First-principles data

niobium trialuminide (Al3Nb) (space group #139), Cu substitutional on Al, 4d Wyckoff site of Al, TiAl3 structure type, Pearson symbol tI8 by PBEsol + defect scattering theory (remark: not checked against measurements; only the initial slope, as a whole at.% may add far less) => Δρ0,avg/c in the dilute limit 67.6 μΩ cm per at.%
tantalum (Ta) (space group #229), B in an interstitial position by PBEsol + defect scattering theory => specific residual resistivity (dilute limit) 5.51 μΩ cm per at.%
AlMo3 (space group #223), W substitutional on Mo by RPBE + defect scattering theory (remark: not checked against measurements; spin-orbit coupling would change it) => specific residual resistivity (dilute limit) 0.247 μΩ cm per at.%
NiSi (space group Pnma), Mo on Si's site by RPBE + defect scattering theory (remark: not checked against measurements) => Δρ0,avg/c in the dilute limit 49.1 μΩ cm per at.%